First-principles data

When monoclinic Cd3 Cl2 O6 Se2 [C2/m, monoclinic] is calculated with r²SCAN with spin–orbit coupling, the spin splitting of the valence band is 0.00 meV, the valence-band spin-splitting coefficient α is 0.00 eV Å, the spin splitting Δ_CB is 0.00 meV and the spin-splitting strength α in the conduction band is 0.00 eV Å.
We ran r²SCAN with spin–orbit coupling on monoclinic C17H15CdNO6 [C2/c, monoclinic] and found that its spin splitting of the valence band is 0.00 meV, its valence-band spin-splitting coefficient α is 0.00 eV Å, its spin splitting Δ_CB is 0.00 meV and its spin-splitting strength α in the conduction band is 0.00 eV Å.
When tetragonal Ba1 Hf1 O1 S2 [P4/mmm, tetragonal] is calculated with r²SCAN with spin–orbit coupling, the spin splitting of the valence band is 0.00 meV, the valence-band spin-splitting coefficient α is 0.00 eV Å, the spin splitting Δ_CB is 0.00 meV and the spin-splitting strength α in the conduction band is 0.00 eV Å.
When trigonal Bi1 I1 O6 Pb1 [P312, trigonal] is calculated with r²SCAN with spin–orbit coupling, the spin splitting of the valence band is 0.00 meV and the spin splitting Δ_CB is 380 meV.
We ran r²SCAN with spin–orbit coupling on Rb2KHfOF5 [I4mm] and found that its spin splitting of the valence band is 0.00 meV and its spin splitting Δ_CB is 0.00 meV.
We ran r²SCAN with spin–orbit coupling on orthorhombic F1 Ga1 Se1 [Pnnm, orthorhombic] and found that its spin splitting of the valence band is 0.00 meV, its valence-band spin-splitting coefficient α is 0.00 eV Å, its spin splitting Δ_CB is 0.00 meV and its spin-splitting strength α in the conduction band is 0.00 eV Å.
We ran r²SCAN with spin–orbit coupling on monoclinic Rh1 Sn1 Ti1 [Cm, monoclinic] and found that its spin splitting of the valence band is 11 meV, its valence-band spin-splitting coefficient α is 0.19 eV Å and its spin splitting Δ_CB is 28 meV.
When tetragonal Be1 Ca1 Cl4 [I4_1/amd, tetragonal] is calculated with r²SCAN with spin–orbit coupling, the spin splitting of the valence band is 0.00 meV, the valence-band spin-splitting coefficient α is 0.00 eV Å, the spin splitting Δ_CB is 0.00 meV and the spin-splitting strength α in the conduction band is 0.00 eV Å.
When tetragonal Ag1 Cu1 Ge1 Hg1 S4 [I-4, tetragonal] is calculated with r²SCAN with spin–orbit coupling, the spin splitting of the valence band is 0.00 meV, the valence-band spin-splitting coefficient α is 0.07 eV Å, the spin splitting Δ_CB is 0.00 meV and the spin-splitting strength α in the conduction band is 0.16 eV Å.
We ran r²SCAN with spin–orbit coupling on TeOF2 [Pca21] and found that its spin splitting of the valence band is 38 meV, its valence-band spin-splitting coefficient α is 0.13 eV Å, its spin splitting Δ_CB is 17 meV and its spin-splitting strength α in the conduction band is 0.35 eV Å.
We ran r²SCAN with spin–orbit coupling on tetragonal Ga4 Sb2 Se1 Sn1 [I-42m, tetragonal] and found that its spin splitting of the valence band is 0.00 meV, its valence-band spin-splitting coefficient α is 0.26 eV Å, its spin splitting Δ_CB is 0.00 meV and its spin-splitting strength α in the conduction band is 0.06 eV Å.
When metanatrolite (Na2Al2Si3O10) [C2, monoclinic] is calculated with r²SCAN with spin–orbit coupling, the spin splitting of the valence band is 0.00 meV and the spin splitting Δ_CB is 0.00 meV.